First-principles data

Task: estimate the HSE06 ΔSCF on r2SCAN geometries result for an In atom (neighbours O at 2.04, 2.06, 2.08 and 2.14 Å; nearest metal Ga at 2.87 Å; 2.43 Å from the defect) at an O vacancy (charge +2; the missing O was bonded to 2 In and 1 Ga; nearest metals Ga at 1.9 Å, In at 2.4 Å, In at 2.6 Å, Ga at 3.5 Å and Ga at 3.5 Å) in a-InGaZnO$_4$ (cooling rate 270 K/ps) (remark: not checked against measurements; a learned potential made the glass; without the cell's charged background, about 0.2 eV higher per unit of positive charge).
Answer: ΔE$_B$(In 3d) with respect to the pristine-film In average 0.45 eV

Task: estimate the HSE06 ΔSCF on r2SCAN geometries result for an In atom (neighbours O at 2.07, 2.12, 2.21, 2.23, 2.24 and 2.40 Å; nearest metal Ga at 3.03 Å; 2.66 Å from the defect) at interstitial H (charge +1; as a hydroxyl; nearest metals In at 2.7 Å, Ga at 2.9 Å, In at 2.9 Å, Ga at 3.2 Å and Ga at 3.3 Å) in amorphous 1:2:1 indium-gallium-zinc oxide (remark: not checked against measurements; a learned potential made the glass; includes a lasting rearrangement of the glass; without the cell's charged background, about 0.2 eV higher per unit of positive charge).
Answer: ΔE$_B$(In 3d) with respect to the pristine-film In average 0.02 eV

Q: What does LAK ΔSCF on r2SCAN geometries give for an In atom (with a share of the trapped electrons; neighbours O at 2.09, 2.17, 2.18, 2.21 and 2.42 Å; nearest metal Ga at 2.80 Å; 2.01 Å from the defect) at an O vacancy (charge 0; the missing O was bonded to 2 In, 1 Ga and 1 Zn; nearest metals Ga at 1.7 Å, In at 2.0 Å, In at 2.2 Å, Zn at 2.2 Å and Zn at 3.1 Å) in amorphous 2:1:1 indium-gallium-zinc oxide (remark: not checked against measurements; a learned potential made the glass; it may ionize in a larger cell)?
A: The ΔE$_B$(In 3d) with respect to the pristine-film In average is -0.63 eV.

Task: estimate the LAK ΔSCF on r2SCAN geometries result for a metal with a share of the trapped electrons at an O vacancy holding one H (charge -1; with two electrons trapped on metals) in amorphous InGaO_x (In/Ga = 2/1) (remark: not checked against measurements; a learned potential made the glass; without the cell's charged background, about 0.2 eV higher per unit of positive charge; some sites may ionize in a larger cell; most sites are probably less stable than at charge +1).
Answer: In 3d core-level shift (CLS) averaged over 5 In sites and referenced to the mean In binding energy in the defect-free film -0.35 eV, lowest In 3d binding energy shift among 5 In sites with respect to the In average in the defect-free film -0.67 eV and ΔBE(In 3d) relative to the In mean in the defect-free film (max of 5 In sites) -0.13 eV